{"compound": "gas-phase reaction AlH3 → AlH + H2", "method": "rev-vdW-DF2//PBE0-D3(BJ)", "remark": "the same calculation in ωB97M-V missed its lab check on main-group barriers", "activation enthalpy at 298 K (one step) [kJ/mol]": 230.6}
{"compound": "gas-phase reaction Mg(OEt)2 + H2O → Mg(OH)(OEt) + EtOH", "method": "ωB97M-V//PBE0-D3(BJ)", "remark": "not checked against measurements; the saddle lies below the separated products; the reactants first form a complex; the barrier from the reactants' complex may be much higher", "activation enthalpy at 298 K (one step, from separated reactants) [kJ/mol]": -79.3, "Gibbs energy of activation at 298 K and 1 bar (one step, from separated reactants) [kJ/mol]": -35, "Gibbs energy of activation at 500 K and 1 bar (one step, from separated reactants) [kJ/mol]": -5, "Gibbs energy of activation at 700 K and 1 bar (one step, from separated reactants) [kJ/mol]": 25}
{"compound": "gas-phase reaction Si(NCO)4 + HF → SiF(NCO)3 + HNCO", "method": "PBE0-D3(BJ)", "remark": "not checked against measurements; the barrier from the reactants' complex may be much higher", "activation enthalpy at 298 K (one step, from separated reactants) [kJ/mol]": 91.5, "activation entropy at 298 K and 1 bar (one step, from separated reactants) [J/(mol K)]": -154}
{"compound": "gas-phase reaction Zr(MeCp)(OtBu)3 → Zr(MeCp)(OH)(OtBu)2 + Me2C=CH2", "method": "ωB97M(2)//PBE0-D3(BJ)", "remark": "not checked against measurements", "activation enthalpy at 298 K (one step) [kJ/mol]": 247.7}
{"compound": "the gas-phase reaction Pt(MeCp)Me3 + H2 → PtHMe3 + MeCpH", "method": "PBE0-D3(BJ)", "remark": "not checked against measurements; the saddle lies below the separated products; oxidative addition wasn't searched", "activation enthalpy at 298 K (one step, from separated reactants) [kJ/mol]": 142.4, "activation entropy at 298 K and 1 bar (one step, from separated reactants) [J/(mol K)]": -114}
{"compound": "gas-phase silylation Rh(EtCp)(CO)2 + SiH4 → Rh(SiH3)(CO)2 + EtCpH", "system": "EtCpH: 1-ethylcyclopentadiene", "method": "ωB97M-V//ωB97X-D3(BJ)", "remark": "not checked against measurements; part of the path wasn't followed, so the barrier may be higher", "activation enthalpy at 298 K (from separated reactants, singlet path) [kJ/mol]": 141.0}
{"compound": "gas-phase reaction WOBr4 + SiH4 → W(O)HBr3 + SiH3Br", "method": "PBE0-D3(BJ)", "remark": "not checked against measurements", "activation enthalpy at 298 K (one step, from separated reactants) [kJ/mol]": 64.7, "activation entropy at 298 K and 1 bar (one step, from separated reactants) [J/(mol K)]": -143}
{"compound": "gas-phase reaction Bi(NEt2)3 + NH3 → Bi(NH2)(NEt2)2 + HNEt2", "method": "PBE0-D3(BJ)", "remark": "not checked against measurements; the barrier from the reactants' complex may be much higher", "activation enthalpy at 298 K (one step, from separated reactants) [kJ/mol]": 45.0, "activation entropy at 298 K and 1 bar (one step, from separated reactants) [J/(mol K)]": -163}
{"compound": "gas-phase protolysis MoCp(CO)2(NO) + N2H4 → Mo(NH2NH)(CO)2(NO) + CpH", "method": "PBE0-D3(BJ)//ωB97X-D3(BJ)", "remark": "the same calculation in ωB97M-V missed its lab check on activation energies; the saddle lies below the separated products", "activation enthalpy at 298 K (from separated reactants, singlet path) [kJ/mol]": 99.9}
{"compound": "gas-phase HCl activation by RhCl₃ through oxidative addition to yield RhHCl₄", "method": "ωB97M-V//ωB97X-D3(BJ)", "remark": "this method missed its lab check on activation energies; a ground state's spin is unsure", "activation enthalpy at 298 K (from separated reactants, triplet path) [kJ/mol]": 109.0}
{"compound": "gas-phase reaction HfEt(NMe2)3 → HfH(NMe2)3 + C2H4", "method": "ωB97M-V//PBE0-D3(BJ)", "remark": "not checked against measurements", "activation enthalpy at 298 K (one step) [kJ/mol]": 146.5, "Gibbs energy of activation at 298 K and 1 bar (one step) [kJ/mol]": 151, "Gibbs energy of activation at 500 K and 1 bar (one step) [kJ/mol]": 153, "Gibbs energy of activation at 700 K and 1 bar (one step) [kJ/mol]": 156}
{"compound": "the gas-phase reaction Zr(NHEt)(NMe2)3 → Zr(NH2)(NMe2)3 + C2H4", "method": "r²SCAN-D4//PBE0-D3(BJ)", "remark": "not checked against measurements", "activation enthalpy at 298 K (one step) [kJ/mol]": 258.1}
{"compound": "gas-phase reaction SiF2I2 → SiF2 + I2", "method": "rev-vdW-DF2//PBE0-D3(BJ)", "remark": "the same calculation in ωB97M-V missed its lab check on main-group barriers", "activation enthalpy at 298 K (one step) [kJ/mol]": 274.4}
{"compound": "gas-phase reaction TaHF4 → TaF3 + HF", "method": "CCSD(T)//PBE0-D3(BJ)", "remark": "not checked against measurements; the saddle lies below the separated products", "activation enthalpy at 298 K (one step) [kJ/mol]": 268.6}
{"compound": "gas-phase reaction HfCl4 + Si(OH)(NH2)3 → Hf(OSi(NH2)3)Cl3 + HCl", "system": "second reactant: a molecular model of a silanol on nitride; surface modeled: silicon nitride", "method": "PBE0-D3(BJ)//ωB97X-D3(BJ)", "remark": "not checked against measurements; the saddle lies below the separated products; another of the model's groups binds in the highest saddle, which may lie too low", "activation enthalpy at 298 K (from separated reactants, singlet path) [kJ/mol]": -54.0}
{"compound": "gas-phase reaction Al(CH3)3 + cyclo[CH2SiH2CH2SiH2] → Al(CH2SiH2CH2SiH2CH3)(CH3)2", "system": "second reactant: a molecular model of a carbosilane ring of two Si; surface modeled: a low-k organosilicate", "method": "PBE0-D3(BJ)//ωB97X-D3(BJ)", "remark": "not checked against measurements", "activation enthalpy at 298 K (from separated reactants, singlet path) [kJ/mol]": 75.5}
{"compound": "gas-phase reaction Hf(NHiPr)(NMe2)3 → Hf(NH2)(NMe2)3 + propene", "method": "PBE0-D3(BJ)", "remark": "not checked against measurements", "activation enthalpy at 298 K (one step) [kJ/mol]": 277.4, "activation entropy at 298 K and 1 bar (one step) [J/(mol K)]": -2}
{"compound": "gas-phase reaction Mo(NtBu)2(NMe2)2 + HF → Mo(NtBu)2F(NMe2) + HNMe2", "method": "ωB97M(2)//PBE0-D3(BJ)", "remark": "not checked against measurements; the reactants first form a complex; the barrier from the reactants' complex may be much higher", "activation enthalpy at 298 K (one step, from separated reactants) [kJ/mol]": -27.3}
{"compound": "gas-phase reaction Si(CH3)3(OCH3) + cyclo[NHSiH2NHSiH2] → Si(CH3)3(NHSiH2NHSiH2OCH3)", "system": "second reactant: a molecular model of a silazane ring of two Si; surface modeled: silicon nitride", "method": "r²SCAN-D4//ωB97X-D3(BJ)", "remark": "not checked against measurements; a structure keeps a stray imaginary mode", "activation enthalpy at 298 K (from separated reactants, singlet path) [kJ/mol]": 44.5}
{"compound": "gas-phase reaction Rh(OAc)3 + H2 → RhH(OAc)2 + AcOH", "method": "PBE0-D3(BJ)", "remark": "not checked against measurements; oxidative addition wasn't searched", "activation enthalpy at 298 K (one step, from separated reactants) [kJ/mol]": 68.9, "activation entropy at 298 K and 1 bar (one step, from separated reactants) [J/(mol K)]": -103}
{"compound": "bimolecular abstraction CuCl + CH₃ → Cu + CH₃Cl in the gas phase", "method": "CCSD(T)//ωB97X-D3(BJ)", "remark": "the same calculation in ωB97M-V missed its lab check on activation energies; a large T1 diagnostic; its basis overbinds saddles with such heavy atoms, so the barrier is probably too low", "activation enthalpy at 298 K (from separated reactants, doublet path) [kJ/mol]": 56.7}
{"compound": "vapor-phase ligand metathesis of SiH₂Cl₂ with AlI₃ giving SiHCl₂I and AlHI₂", "method": "r²SCAN-D4//ωB97X-D3(BJ)", "remark": "not checked against measurements", "activation enthalpy at 298 K (from separated reactants, singlet path) [kJ/mol]": 68.5}
{"compound": "gas-phase reaction Al(NMe2)3 + H2O → Al(NMe2)2(OH) + HNMe2", "method": "ωB97M(2)//PBE0-D3(BJ)", "remark": "not checked against measurements; the reactants first form a complex; the barrier from the reactants' complex may be much higher", "activation enthalpy at 298 K (one step, from separated reactants) [kJ/mol]": -45.5}
{"compound": "the gas-phase reaction In(iPr-amd) + H2O → In(OH) + HiPr-amd", "system": "iPr-amd: N,N'-diisopropylacetamidinato", "method": "r²SCAN-D4//PBE0-D3(BJ)", "remark": "not checked against measurements; the saddle lies below the separated products; the reactants first form a complex; the barrier from the reactants' complex may be much higher", "activation enthalpy at 298 K (one step, from separated reactants) [kJ/mol]": -33.0}